Calculated properties

When a Zn atom (neighbours O at 1.89, 1.92, 2.01 and 2.04 Å; nearest metal Zn at 3.01 Å; 2.33 Å from the defect) at interstitial H (charge +1; as a hydroxyl; nearest metals Zn at 2.3 Å, Zn at 2.4 Å, Ga at 2.5 Å, Zn at 2.5 Å and Zn at 2.5 Å) in amorphous gallium zinc oxide with an atomic Ga:Zn ratio of 1:2 is calculated with r²SCAN (remark: not checked against measurements; a learned potential made the glass; without the cell's charged background, about 0.2 eV higher per unit of positive charge; with the core hole its sign may differ), the Zn 1s BE shift (initial state only) vs. mean Zn BE of the defect-free film is 0.25 eV and the ΔEB(Zn 1s, initial state) with respect to the same site in the defect-free cell is 0.61 eV.

We ran r²SCAN on a Zn atom (bonded to 4 O; 3.90 Å from the defect) at interstitial H (charge -1; as a hydroxyl; nearest metals Zn at 2.4 Å, Zn at 2.5 Å, Zn at 2.6 Å, Zn at 2.6 Å and Zn at 2.8 Å) in amorphous gallium zinc oxide with an atomic Ga:Zn ratio of 1:5 (remark: not checked against measurements; a learned potential made the glass; it may ionize in a larger cell; metals trap two of the electrons, and in HSE06 such forms are almost never as stable as charge +1; includes a lasting rearrangement of the glass; without the cell's charged background, about 0.2 eV higher per unit of positive charge; with the core hole its sign may differ) and found that its Zn 1s BE shift (initial state only) vs. mean Zn BE of the defect-free film is 0.18 eV and its ΔEB(Zn 1s, initial state) with respect to the same site in the defect-free cell is 0.35 eV.

We ran r²SCAN on a Zn atom (bonded to 4 O; 3.91 Å from the defect) at interstitial H (charge -1; as H on metal; nearest metals Zn at 1.7 Å, Zn at 1.9 Å, Zn at 2.5 Å, Zn at 2.8 Å and Zn at 3.1 Å) in amorphous indium gallium zinc oxide with an atomic ratio of In:Ga:Zn = 2:1:3 (remark: not checked against measurements; a learned potential made the glass; usually not the lowest form at this charge; includes a lasting rearrangement of the glass; without the cell's charged background, about 0.2 eV higher per unit of positive charge; with the core hole its sign may differ) and found that its Zn 1s BE shift (initial state only) vs. mean Zn BE of the defect-free film is 0.47 eV and its ΔEB(Zn 1s, initial state) with respect to the same site in the defect-free cell is -0.08 eV.